{"formula": "methylated a-SiO2 representing SiOCH, with surface densities of 2.8 nm⁻² for Si-CH3 and 1.4 nm⁻² for OH", "case": "reaction Ru(tmm)(CO)3 → Ru(tmm)(CO)2* + CO (Ru(tmm)(CO)3 = tricarbonyl(trimethylenemethane)ruthenium) at a full inhibitor layer of bis(dimethylamino)dimethylsilane (bound by SiMe2(NMe2)2 + H* → SiC4H12N* + C2H7N; 0.7 per nm²), simulation cell cross-section 1.45 nm²", "xc": "optB88-vdW//r2SCAN+rVV10", "remark": "not checked against measurements; from a constrained structure, not a true saddle; one patch of a glass that a learned potential made; the constraint may raise the top; the slab may have a lower form", "ETS relative to the separated reactants [eV]": 1.82, "transition-state energy relative to the adsorbed state [eV]": 2.62, "inhibitor-induced shift in transition-state energy (inhibited minus uninhibited surface, each at its best site) [eV]": 0.87}